GGA-PBE predicts that a (110)-oriented surface of orthorhombic TiNiGe2 in Pmn21 (film thickness 9.8 Å) has a work function of 4.45 eV.

PBE+D3(BJ) predicts that monoclinic ordered YCI0.5Br0.5 in Cm has a lattice parameter a of 7.055 Å, a b lattice parameter of 3.800 Å, a lattice constant c of 10.08 Å, a D_calc of 5.036 g/cm3, a nearest-neighbor distance averaged over all atoms of 2.207 Å and a lattice parameter β (conventional cell) of 94.36 deg.